Computed values

## D019 Ti₃In in P6₃/mmc, -1% equibiaxial strain in (0001)
DFT (PBEsol) results
near-Fermi-level density of states (DOS, window half-width ≈ 0.2 eV): 0.996 states/eV per atom
E_strain: 3.688 meV/atom
⟨σ∥⟩ (tension positive): -2.496 GPa

## PdCoNi2B4 in Pm
DFT (PBEsol) results
near-Fermi-level density of states (DOS, window half-width ≈ 0.2 eV): 0.521 states/eV per atom

## Lu6TeSSe in Cm
WC results
near-Fermi-level density of states (DOS, window half-width ≈ 0.2 eV): 0.730 states/eV per atom

## orthorhombic In₅N₂As₃ in Imm2
DFT (r2SCAN) results
near-Fermi-level density of states (DOS, window half-width ≈ 0.2 eV): 0.033 states/eV per atom

## Pd3Co7 in C2/m
hybrid DFT (HSE06) results
near-Fermi-level density of states (DOS, window half-width ≈ 0.2 eV): 0.270 states/eV per atom
spin polarization ratio near the Fermi energy: -17.74 %
max. atomic spin moment ms: 2.224 μ_B

## tetragonal CaAg₂GeS₄ in I4̄2m, -1% strain applied along the [001] axis
vdW-DF3-opt1 results
near-Fermi-level density of states (DOS, window half-width ≈ 0.2 eV): 0.016 states/eV per atom

## tetragonal CaCoGa₆ in P4/mmm
MS-PBEl results
near-Fermi-level density of states (DOS, window half-width ≈ 0.2 eV): 0.358 states/eV per atom

## tetragonal SrCuO₂
WC results
near-Fermi-level density of states (DOS, window half-width ≈ 0.2 eV): 0.180 states/eV per atom
average band velocity magnitude at EF: 6.696 10⁵ m/s

## rhombohedral Pb₂Se₃ in R3̄c
vdW-DF3-opt2 results
near-Fermi-level density of states (DOS, window half-width ≈ 0.2 eV): 0.905 states/eV per atom

## rhombohedral Zr₂AlB in R3̄m
r2SCAN+rVV10 results
near-Fermi-level density of states (DOS, window half-width ≈ 0.2 eV): 0.538 states/eV per atom
average band velocity magnitude at EF: 4.149 10⁵ m/s

## hexagonal TiCo₇ in P6̄m2
r2SCAN+rVV10 results
remark: doubtful
near-Fermi-level density of states (DOS, window half-width ≈ 0.2 eV): 0.906 states/eV per atom
spin polarization ratio near the Fermi energy: -70.41 %
max. atomic spin moment ms: 1.854 μ_B

## NbSn2SSe5 in P3m1, at 6 GPa
OFR2 results
near-Fermi-level density of states (DOS, window half-width ≈ 0.2 eV): 0.249 states/eV per atom